Computed values

normal-density amorphous SiO$_{2}$ generated by bond switching, one NO molecule / transition-state theory on r2SCAN on r2SCAN+rVV10 geometries (remark: not checked against measurements; the glass is a bond-switching model; the search can miss sites where the gas takes an electron or reacts; uncertain by an order of magnitude or more; a real film may be far more permeable; in some cells one of the path's saddles is unconfirmed, so the barrier may be too low) / median log10 gas permeability over 5 cells (mol·m⁻¹·s⁻¹·Pa⁻¹, dilute limit, 25 °C) -27.3 / median log10 gas permeability over 5 cells (mol·m⁻¹·s⁻¹·Pa⁻¹, dilute limit, 200 °C) -23.0 / median log10 gas permeability over 5 cells (mol·m⁻¹·s⁻¹·Pa⁻¹, dilute limit, 400 °C) -20.7 / median log10 gas permeability over 5 cells (mol·m⁻¹·s⁻¹·Pa⁻¹, dilute limit, 900 °C) -18.3